Task: estimate the Boltzmann equation in r2SCAN+U, with Pt's mass set to 55 result for KFePtO4 [P21/m] (temperature: 300, mass of: Pt, mass: 55.0) (remark: without scattering by spins).
Answer: mean lattice thermal conductivity at 300 K by the Boltzmann equation in r2SCAN+U, with one element's mass changed 7.39 W/(m K), lattice thermal conductivity in its best direction at 300 K by the Boltzmann equation in r2SCAN+U, with one element's mass changed 11.71 W/(m K), lattice thermal conductivity in its worst direction at 300 K by the Boltzmann equation in r2SCAN+U, with one element's mass changed 2.80 W/(m K), ratio of the best direction's lattice thermal conductivity to the worst's at 300 K by the Boltzmann equation in r2SCAN+U, with one element's mass changed 4.18, mean lattice thermal conductivity with one isotope of each element at 300 K by the Boltzmann equation in r2SCAN+U, with one element's mass changed 7.44 W/(m K) and lattice thermal conductivity along a at 300 K by the Boltzmann equation in r2SCAN+U, with one element's mass changed 7.67 W/(m K)